Relaxed structures from a DFT study of the gas-phase protolysis Ni(CH2CHCH2)Cp + HBr → NiCpBr + CH3CHCH2

They can include metastable forms and fragments. Learned potentials proposed many of the starting structures.

The products' complex (1 Br, 8 C, 11 H and 1 Ni atoms, singlet), relaxed in ωB97X-D3(BJ):
21
pbc="F F F"
Ni 0.245 0.026 0.727
C -0.891 -1.834 -1.378
H -1.343 -0.982 -1.906
H -1.5 -2.728 -1.596
C -0.849 -1.622 0.112
H -0.367 -2.414 0.694
C -1.646 -0.722 0.795
H -1.815 -0.832 1.868
H -2.327 -0.062 0.248
C 1.239 1.872 1.031
H 1.528 2.215 2.024
C 0.042 2.154 0.365
H -0.787 2.756 0.737
C 0.045 1.362 -0.834
H -0.765 1.326 -1.564
C 1.337 0.752 -0.995
H 1.652 0.124 -1.827
C 2.047 1.002 0.183
H 3.027 0.609 0.451
Br 1.014 -0.986 2.655
H 0.112 -2.016 -1.79
